First-principles data

Within LAK on r2SCAN geometries, an O atom (bonded to 3 In and 1 Zn; 3.87 Å from the defect) at an O vacancy (charge 0; the missing O was bonded to 4 In; nearest metals In at 1.9 Å, In at 2.3 Å, In at 2.6 Å, In at 2.6 Å and In at 2.8 Å) in a-InGaZnO (In:Ga:Zn = 3:1:1) (remark: such values missed their lab check; a learned potential made the glass; it may ionize in a larger cell) is found to have a quadrupole coupling C_Q of ¹⁷O of 3.46 MHz.
Within HSE06 on r2SCAN geometries, an O atom (bonded to 2 In and 2 Ga; 2.44 Å from the defect) at an O vacancy with one H 2.8 Å away (charge -1; as H on metal; the missing O was bonded to 2 In and 2 Ga; the metals nearest to the vacant site are In at 1.8 Å, Ga at 1.9 Å, In at 2.2 Å, Ga at 2.5 Å and Ga at 3.6 Å) in amorphous ternary oxide containing indium and gallium in a mole ratio of 2 to 1 (remark: such values missed their lab check; a learned potential made the glass; metals trap two of the electrons, and in HSE06 such forms are almost never as stable as charge +1; includes a lasting rearrangement of the glass) is found to have a quadrupole coupling C_Q of ¹⁷O of -2.97 MHz.
An O atom (bonded to 3 Ga; 2.83 Å from the defect) at an O vacancy with one H 2.3 Å away (charge -1; as H on metal; the missing O was bonded to 2 Ga and 1 Zn; the metals nearest to the vacant site are Zn at 1.2 Å, Ga at 1.7 Å, Ga at 2.5 Å, Ga at 3.0 Å and Ga at 3.1 Å) in amorphous ternary oxide containing gallium and zinc in a mole ratio of 2 to 1 was studied in LAK on r2SCAN geometries (remark: such values missed their lab check; a learned potential made the glass; metals trap two of the electrons), where its quadrupole coupling C_Q of ¹⁷O equals 6.14 MHz.
Within r²SCAN, an O atom (bonded to 1 In, 1 Ga and 1 Zn; 3.76 Å from the defect) at interstitial H (charge -1; as a hydroxyl; nearest metals Ga at 2.5 Å, In at 2.6 Å, In at 2.7 Å, In at 3.0 Å and In at 3.2 Å) in a-InGaZnO (In:Ga:Zn = 2:3:1) (remark: such values missed their lab check; a learned potential made the glass; it may ionize in a larger cell; metals trap two of the electrons, and in HSE06 such forms are almost never as stable as charge +1) is found to have a quadrupole coupling C_Q of ¹⁷O of 3.64 MHz and a field-gradient asymmetry η of 0.44.
Within LAK on r2SCAN geometries, an O atom (bonded to 4 In; 3.51 Å from the defect) at an O vacancy with one H 2.3 Å away (charge -1; as H on metal; the missing O was bonded to 3 In; the metals nearest to the vacant site are In at 1.5 Å, In at 1.9 Å, In at 2.3 Å, In at 3.1 Å and In at 3.5 Å) in a-InGaZnO (In:Ga:Zn = 10:1:1) (remark: such values missed their lab check; a learned potential made the glass; it may ionize in a larger cell; metals trap two of the electrons, and in HSE06 such forms are almost never as stable as charge +1) is found to have a quadrupole coupling C_Q of ¹⁷O of 3.04 MHz.
Within HSE06 on r2SCAN geometries, an O atom (bonded to 1 In, 1 Ga and 1 Zn; 3.09 Å from the defect) at interstitial H (charge -1; as a hydroxyl; nearest metals Ga at 2.3 Å, Zn at 2.6 Å, Ga at 2.6 Å, In at 2.8 Å and Zn at 2.9 Å) in amorphous In-Ga-Zn oxide (In:Ga:Zn = 1:4:1) (remark: such values missed their lab check; a learned potential made the glass; metals trap two of the electrons, and in HSE06 such forms are almost never as stable as charge +1; includes a lasting rearrangement of the glass) is found to have a quadrupole coupling C_Q of ¹⁷O of 4.54 MHz.
Within HSE06 on r2SCAN geometries, an O atom (bonded to 3 Ga; 2.59 Å from the defect) at interstitial H (charge -1; as a hydroxyl; nearest metals Ga at 2.4 Å, Ga at 2.5 Å, Ga at 2.6 Å, Ga at 2.6 Å and In at 2.8 Å) in amorphous ternary oxide containing indium and gallium in a mole ratio of 1 to 2 (remark: such values missed their lab check; a learned potential made the glass; metals trap two of the electrons, and in HSE06 such forms are almost never as stable as charge +1; includes a lasting rearrangement of the glass) is found to have a quadrupole coupling C_Q of ¹⁷O of 5.68 MHz.
Within HSE06 on r2SCAN geometries, an O atom (bonded to 2 In and 1 Ga; 2.90 Å from the defect) at an O vacancy holding two H (charge +2; as one H on metal and a hydroxyl; the missing O was bonded to 2 In and 2 Zn; nearest metals In at 2.1 Å, In at 2.1 Å, Zn at 2.2 Å, Zn at 2.5 Å and Ga at 3.4 Å) in amorphous InGaZnO<sub>4</sub> quenched at 3 K/ps (remark: such values missed their lab check; a learned potential made the glass) is found to have a quadrupole coupling C_Q of ¹⁷O of 5.41 MHz.
An O atom (bonded to 1 In and 2 Zn; 2.75 Å from the defect) at interstitial H (charge +1; as a hydroxyl; nearest metals Zn at 2.3 Å, Zn at 2.3 Å, Zn at 2.6 Å, In at 2.6 Å and In at 2.8 Å) in amorphous ternary oxide containing indium and zinc in a mole ratio of 1 to 1 was studied in LAK on r2SCAN geometries (remark: such values missed their lab check; a learned potential made the glass), where its quadrupole coupling C_Q of ¹⁷O equals -2.59 MHz.
An O atom (bonded to 1 Ga and 2 Zn; 3.01 Å from the defect) at an O vacancy (charge 0; the missing O was bonded to 1 Ga and 2 Zn; nearest metals Ga at 1.5 Å, Zn at 1.5 Å, Zn at 2.1 Å, Ga at 3.2 Å and Zn at 3.4 Å) in amorphous ternary oxide containing gallium and zinc in a mole ratio of 1 to 2 was studied in HSE06 on r2SCAN geometries (remark: such values missed their lab check; a learned potential made the glass), where its quadrupole coupling C_Q of ¹⁷O equals 3.92 MHz.
Within HSE06 on r2SCAN geometries, an O atom (bonded to 1 In and 2 Ga; 3.13 Å from the defect) at an O vacancy (charge 0; the missing O was bonded to 1 In and 2 Ga; nearest metals In at 1.5 Å, Ga at 1.8 Å, Ga at 2.5 Å, Ga at 3.0 Å and Ga at 3.6 Å) in amorphous ternary oxide containing indium and gallium in a mole ratio of 1 to 1 (remark: such values missed their lab check; a learned potential made the glass) is found to have a quadrupole coupling C_Q of ¹⁷O of 4.64 MHz.
An O atom (bonded to 2 In and 1 Zn at 1.98 to 2.11 Å) in a-InGaZnO (In:Ga:Zn = 4:1:1) (defect-free, quenched sample 7) was studied in r²SCAN (remark: such values missed their lab check; a learned potential made the glass), where its quadrupole coupling C_Q of ¹⁷O equals 5.40 MHz and its field-gradient asymmetry η equals 0.28.